## Cs₄BiSbO₅ in Cm, #8
HSE06 results
remark: doubtful: the cell and its end members may not have kept one structure
ΔH_mix relative to Cs₄Sb₂O₅ (Cm) and Cs₄Bi₂O₅ (Cm): -3.067 meV atom⁻¹